MACE-MPA-0 (machine-learned potential) gives a neutral vacancy on the S sublattice (site 7 of 7) in Hf2Sn2S7Se (Pm) (24-atom cell, from the pure elements) (remark: doubtful: it includes the strain energy of another functional's geometry) an E_f of 1.84 eV. SG4 predicts that a neutral vacancy on the S sublattice in Cs3PS3 (R3m) (28-atom cell, from the pure elements) (remark: doubtful: it includes the strain energy of another functional's geometry) has an E_f of 2.31 eV. MACE-MPA-0 (machine-learned potential) predicts that a neutral vacancy on the Zr sublattice (site 2 of 2) in Zr4C2SbS (P-6m2) (32-atom cell, from the pure elements) has an E_f of 3.76 eV. rVV10 predicts that neutral antisite Te on the Ti sublattice in TiMoSe3Te (P3m1) (24-atom cell, from the pure elements) has an E_f of 4.15 eV.